DFT results

Calculations on Ni7Rh8Al (space group P-42m, No. 111) with r2SCAN yield a largest atomic moment of 0.98 μB, a magnetisation of 0.60 T, a size of the spin polarisation at Fermi level of 6 % and a lead of parallel spins over the best other order of 17 meV per magnetic atom. With HSE06, we obtain for zinc-blende InAs (space group F-43m) a calculated least direct gap of 0.43 eV. Experiment gives InAs (F-43m) a band gap of 0.36 eV (300 K). Calculations on Tl4Ca3Mn2S7 (space group P-3m1) with r2SCAN yield a density of 5.33 g/cm³, an energy above competing phases of 46 meV/atom and a cohesive energy of 3.93 eV/atom. With HSE06, we obtain for LuHfTaO6 (space group P-1) an energy of formation of -3.42 eV per atom. With r2SCAN+rVV10, we obtain for PbC6ClF (space group P-1, No. 2) a net moment of 0.00 μB per atom. With r2SCAN, we obtain for BaSrRu4As4 (space group P4/mmm, No. 123) a bulk modulus of 85 GPa. With PBE+U linear response, we obtain for Fe3O4 (space group Imma, No. 74) (transition: Curie) a Curie-Weiss temperature by linear response of -897 K, a magnon bandwidth by linear response of 139 meV and a spin-wave stiffness by linear response of 579 meV Å². With PBEsol+DMFT at 600 K, paramagnetic, we obtain for Y2CuO4 (space group I4/mmm, No. 139) (kelvin: 600) a lasting local moment by DMFT of 0.3 μB and a largest instantaneous local moment along one axis by DMFT of 0.81 μB. Calculations on Mn5Pd13Ge2 (space group Amm2) with PBE yield a largest atomic moment of 4.06 μB, a magnetisation of 0.89 T, a size of the spin polarisation at Fermi level of 44 % and a lead of parallel spins over the best other order of 9.2 meV per magnetic atom. With a fit to the RPA's screening (on r2SCAN's bands), we obtain for rock salt CsF (space group Fm-3m, No. 225) an inverse range of the screening of 1.32 Å⁻¹. With r2SCAN, we obtain for 1T-ZrS2 (space group P-3m1, No. 164) a density of 3.59 g/cm³, an energy above competing phases of -62 meV/atom and a cohesive energy of 5.66 eV/atom. Experimentally, it has a density of 3.87 g/cm³ (hexagonal) and a cohesive energy of 5.98 eV per atom (heats of formation). Calculations on Rb2PdSb2 (space group Cmcm, No. 63) with r2SCAN yield a density of 4.78 g/cm³, an energy above competing phases of -54 meV/atom and a cohesive energy of 2.73 eV/atom.